{"compound": "MoO9W2", "space_group": "Cmmm", "system": "external pressure of 5 GPa", "method": "PBE", "lattice parameter along the a axis [angstrom]": 7.385, "b-axis lattice constant [angstrom]": 12.76, "c-axis lattice parameter [angstrom]": 3.800, "volumetric mass density [g/cm^3]": 5.636, "mean nearest-neighbour distance [angstrom]": 1.900, "distance from tungsten to the closest atom in its first coordination shell [angstrom]": 1.900}
{"compound": "rock-salt ScSe", "space_group": "Fm-3m", "method": "PET-OMat-S (machine-learned potential)", "ΔE_f [eV/atom]": -1.6}
{"compound": "Ba3O9SnTiZr", "space_group": "Amm2", "method": "PBE", "volume [Å3/atom]": 14}
{"compound": "scandium arsenate", "space_group": "I-4", "method": "optB86b-vdW+U", "calculated lowest direct band-gap energy E_dir [eV]": 4.506}
{"compound": "Zn4SSe3", "space_group": "Pmm2", "method": "r2SCAN", "remark": "doubtful: it includes the strain energy of another functional's geometry", "ΔE_f [eV/atom]": -0.5}
{"compound": "Al2B2Se7Sr", "space_group": "R32", "method": "PW91", "CBM effective mass [m_e]": 0.73}
{"compound": "ordered Ge0.75Si0.25", "space_group": "C2/m", "system": "(100) biaxial strain, ε = -0.8%", "method": "PBEsol", "lattice parameter along the a axis [angstrom]": 7.941, "b-axis lattice constant [angstrom]": 7.886, "c-axis lattice parameter [angstrom]": 6.823, "volumetric mass density [g/cm^3]": 4.663, "mean nearest-neighbour distance [angstrom]": 2.389, "distance from germanium to the closest atom in its first coordination shell [angstrom]": 2.396}
{"compound": "ordered In0.5Ga0.5N", "space_group": "P4/mmm", "method": "PBEsol", "remark": "doubtful", "N(E) within ~0.2 eV of E_F [states/eV per atom]": 0.105}
{"compound": "SrCaSn2O6", "space_group": "P4/mmm", "method": "PBE", "isotropic shear modulus μ (Hill approximation) [GPa]": 83.63, "polycrystalline Young's modulus (Hill) [GPa]": 210.7, "elastic stiffness c11 [GPa]": 283.8, "elastic stiffness c12 [GPa]": 78.37, "elastic stiffness c13 [GPa]": 76.15}
{"compound": "Al2Au2Th", "space_group": "P4/nmm", "system": "(110) biaxial strain, ε = -0.75%", "method": "PBEsol", "N(E) within ~0.2 eV of E_F [states/eV per atom]": 0.406, "strain energy per atom [meV per atom]": 1.410, "average in-plane stress (σ_xx + σ_yy)/2 (tensile > 0) [GPa]": -1.472}
{"compound": "Li2SiO3", "space_group": "Cmc21", "method": "r2SCAN", "CBM effective mass [m_e]": 0.56}
{"compound": "BiNbSe4", "system": "2D sheet, uniaxially strained in-plane by +1.5%, normal to a shortest lattice vector", "method": "SCAN", "E_vac − E_F [eV]": 5.7}
{"compound": "stannous fluoride", "space_group": "Fm-3m", "method": "PBE", "ΔE_f [eV/atom]": -2.2, "expt.": "SnF2 (C2/c): formation enthalpy = -2.24 eV/atom (298.15 K)"}
{"compound": "Ni4InGaZn2", "space_group": "Pmmm", "method": "PBE", "ΔE_f [eV/atom]": -0.2}
{"compound": "zirconium disulfide", "system": "2D sheet, +1% equibiaxial in-plane strain", "method": "LDA", "lowest optical phonon frequency at Γ (imaginary shown as negative) [cm⁻¹]": 160.9}
{"compound": "ordered Na0.5Li0.5Si", "space_group": "Imm2", "system": "external pressure of 3 GPa", "method": "PBE", "calculated band gap [eV]": 0.0}